Simulation summary

Compound	Space group	Method	Remark	Result
Sc2Si	P4/nmm	DFT (r2SCAN)	-	shear modulus 59.5 GPa; Young's modulus 145 GPa; Poisson ratio 0.22; density 3.22 g/cm³; hydrostatic bulk modulus 83.6 GPa; universal anisotropy index 0.39
Ba5FMn3O12	P6_3/m	hybrid DFT (HSE06)	-	calculated least direct gap 3.63 eV
AlRe3Y2	P6_3/mmc	DFT (r2SCAN)	-	states at Fermi level with spin-orbit coupling 0.60 per eV per atom
LiMnP2S6	C2	r²SCAN+rVV10 shifted to the HSE06 gap	-	calculated onset above band gap 0.20 eV; onset of direct absorption at 10 per μm 1.91 eV; direct absorption at 589 nm 17 per μm; efficiency of an ideal solar cell 0.5 μm thick by direct absorption 16.5 %
Pd12ScSn3	P4/mmm	DFT (r2SCAN)	-	nearest neighbours (Pd–Pd) 2.81 Å; nearest neighbours (Sc–Pd) 2.81 Å; nearest neighbours (Pd–Sn) 2.82 Å
CNbPV	P-6m2	DFT (r2SCAN)	-	band centre from the Fermi level (filled shells, P 3p) -4.32 eV
Ta5W4	I4/mmm	DFT (r2SCAN)	-	volume 16.9 Å³/atom
LaO4P	P6_222	GW (G0W0@r²SCAN)	-	quasiparticle weight at valence top 0.79; quasiparticle weight at conduction bottom 0.86
Ga2Sn3Sr3	Cmcm	DFT (r2SCAN)	-	electrons per atom (filled shells, Sn 5p) 3.3; band centre from the Fermi level (filled shells, Sn 5p) -2.33 eV
BrH6KN2	C2/c	r²SCAN+rVV10	-	formation energy -0.67 eV/atom
orthorhombic FeGaO3	Pna2_1	r²SCAN+U	-	mean Bader charge (Fe) 1.93 e; mean Bader charge (Ga) 1.97 e; mean Bader charge (O) -1.30 e
Sr2La2MgTi3O12	P21/c	DFT (r2SCAN)	-	electrons per atom (filled shells, O 2p) 5.0; band centre from the valence band top (filled shells, O 2p) -2.15 eV
(NH4)2Co[B6O7(OH)6]2·4H2O	P-1	r²SCAN+U+rVV10	-	net magnetic moment 0.04 μB/atom
C14H14CdO8	P-1	r²SCAN+rVV10	-	mean Bader basin volume (Cd) 15.0 Å³; mean Bader basin volume (H) 4.9 Å³; mean Bader basin volume (C) 9.0 Å³; mean Bader basin volume (O) 15.7 Å³
Br8Fe2Mg	C2/m	r²SCAN+U+rVV10	-	formation energy -0.89 eV/atom
AsRh2Sr2	C2/c	DFT (r2SCAN)	-	field gradient Vzz (As) -2.44 ×10²¹ V/m²; field gradient's asymmetry (As) 0.42; quadrupole coupling size (As) 18.3 MHz; highest NQR line (As) 9.43 MHz
Dy2Si2O7	P-1	DFT (r2SCAN)	4f levels left out	calculated band gap 5.40 eV
CN4Sc5	I4/m	DFT (r2SCAN)	-	interband ε2 (3 eV) 5.4; interband ε2 (5 eV) 5.1
BaHg2Tl2	P42/mnm	DFT (r2SCAN)	-	mean Bader basin volume (Ba) 29.2 Å³; mean Bader basin volume (Hg) 30.2 Å³; mean Bader basin volume (Tl) 31.4 Å³
Al3RuSi2Zr3	P-62m	DFT (r2SCAN)	-	unscreened plasma energy of free electrons 2.82 eV; least unscreened plasma energy over polarisations 2.73 eV; lowest plasmon 17.87 eV; sunlight absorbed by an opaque piece 47 %; daylight through a 10 nm film 22 %; width of hyperbolic range 0.00 eV
FeGaIrMn	F-43m	DFT (r2SCAN)	-	mean Bader charge (Mn) 0.73 e; mean Bader charge (Fe) 0.20 e; mean Bader charge (Ir) -1.37 e; mean Bader charge (Ga) 0.44 e
Hf4GeC2	Cmcm	DFT (r2SCAN)	-	states at Fermi level with spin-orbit coupling 0.34 per eV per atom
Ga4Ir2Sr3	C2/m	DFT (r2SCAN)	-	permittivity at 633 nm (ε1) -0.04; permittivity at 633 nm (ε2) 18
AlSc2Zr	I-4m2	DFT (r2SCAN)	-	volume 21.6 Å³/atom
PaPuO4	I41/amd	r²SCAN shifted to the HSE06 gap	-	calculated onset above band gap 0.09 eV; onset of direct absorption at 10 per μm 1.68 eV; direct absorption at 589 nm 27 per μm; efficiency of an ideal solar cell 0.5 μm thick by direct absorption 28.0 %
Pt2Zn2Zr	P2_1/m	DFT (r2SCAN)	-	elastic constant (C44) 48.4 GPa; elastic constant (C55) 44.8 GPa; elastic constant (C66) 25.5 GPa; elastic constant (C15) -17.8 GPa; elastic constant (C25) 4.4 GPa; elastic constant (C35) 2.9 GPa
CaLi2S4Zr	P2/m	r²SCAN shifted to the HSE06 gap	-	refractive index at long wavelengths 2.47; electronic permittivity 6.09; refractive index at 589 nm 2.70; birefringence at long wavelengths 0.189; birefringence at 589 nm 0.274; onset of direct absorption at 1 per μm 2.16 eV
Cs3BaPb2Br9	P-3m1	r²SCAN+rVV10	-	nearest neighbours (Pb–Br) 2.93 Å; nearest neighbours (Ba–Br) 3.13 Å; nearest neighbours (Cs–Br) 3.81 Å
NbNi2Si4Ti	P4mm	DFT (r2SCAN)	-	volume 13.5 Å³/atom
Bi2Hf6Ru	P-62m	DFT (r2SCAN)	-	interband ε2 (0.5 eV) 61; interband ε2 (0.75 eV) 36; interband ε2 (1 eV) 31; interband ε2 (1.25 eV) 26; interband ε2 (1.5 eV) 26; interband ε2 (2 eV) 21
FeHf2Rh	P4/mmm	DFT (r2SCAN)	-	nearest neighbours (Hf–Fe) 2.78 Å; nearest neighbours (Hf–Rh) 2.78 Å
CsIn2Br3	Pmc21	hybrid DFT (HSE06)	-	calculated band gap 1.94 eV